DFT results

crystal  symmetry  system  theory  phase-matched effective d at 1064 nm in the best direction [pm/V]  phase-matched d²/n³ at 1064 nm [pm²/V²]  powder's d at 1064 nm [pm/V]  largest d for like polarisations at 1064 nm [pm/V]
Li2Tl2SiO4  I-42m  wavelength: 1064  at 1064 nm, r²SCAN carried to HSE06's gap by Miller's rule  6.47  5.53  7.78  10.64